Calculated properties

r2SCAN gives CsBaI3 (Pnma) a conduction-band effective mass of 1.03 m0.

BLYP gives NbW (Cmmm) a lowest Γ-point phonon frequency excluding acoustic modes (imaginary reported as negative) of 156.5 cm-1.

PET-OMat-S (machine-learned potential) gives TiSnS4 (P-3m1) (remark: doubtful: it includes the strain energy of another functional's geometry) a ΔHf of -0.8 eV/atom.

LDA gives W2MoN3 (Imm2) (Imm2 site ordering, fraction of unlike pairs = 50%) (remark: doubtful: it includes the strain energy of another functional's geometry) a ΔHf of -0.8 eV/atom.

PBEsol gives Au3Pd3Sn2 (Pm) (remark: doubtful: it includes the strain energy of another functional's geometry) a ΔHf of -0.3 eV/atom.

PBE gives ZrTiN2 (P4/mmm) (under biaxial strain of -0.5% in the (110) plane) a N(E) within ~0.2 eV of EF of 0.402 states/eV per atom, a Fermi-surface average of vF of 7.529 10⁵ m/s, a strain energy Es of 1.061 meV/atom and an average in-plane stress (tensile positive) of -3.196 GPa.

MACE-MPA-0 (machine-learned potential) predicts that LaYAl2O6 (R32) (uniaxially strained by -1% along [0001]) has an average volume per atom of 11 A^3/atom.

rev-vdW-DF2 predicts that Sn3Ge4Se4Te3 (R3m) (remark: doubtful: it includes the strain energy of another functional's geometry) has a ΔHf of -0.3 eV/atom.

HSE06@PBE predicts that Cs2AuInCl6 (Pmn2_1) (2 GPa) has a theoretical lowest direct band-gap energy E_dir of 2.084 eV.

PBE+U predicts that NiSnNb2O8 (C2/m) (under biaxial strain of +1% in the (001) plane) has a net magnetic moment μ of 0.2 Bohr magnetons per atom.

r2SCAN predicts that PdPt2Co3O6 (C2/m) (4 GPa) has a N(E) within ~0.4 eV of EF of 0.192 states/eV per atom.

PBE+D3(BJ) gives alpha-PbO (P4/nmm) (-1.5% biaxial strain in the (001) plane, other dimensions held) a strain energy Es of 4.088 meV/atom and an average in-plane stress (tensile positive) of -2.134 GPa.